DFT results

Within PBEsol, MgLu$_{2}$N (P6$_{3}$/mmc) (at the lattice parameters of MgSc$_{2}$N) is found to have a density of states N(E) averaged over approximately E$_{F}$ ± 0.2 eV of 0.882 states/eV per atom.
Within optB88-vdW, RuGe$_{2}$ (C2/m) (at a pressure of 15 GPa) is found to have a density of states N(E) averaged over approximately E$_{F}$ ± 0.2 eV of 0.194 states/eV per atom.
In$_{2}$GaAsBi$_{2}$ (Imm2) was studied in LDA, where its density of states N(E) averaged over approximately E$_{F}$ ± 0.2 eV equals 0.118 states/eV per atom.
Within HSE06, CaAuAl (P$\bar{6}$2m) (at the lattice parameters of CaCuAl) is found to have a density of states N(E) averaged over approximately E$_{F}$ ± 0.2 eV of 0.450 states/eV per atom.